First-principles data

SevenNet-0 (machine-learned potential) gives Sn6C5Ge [P3m1, trigonal] an elastic stiffness coefficient c44 of 36.08 GPa.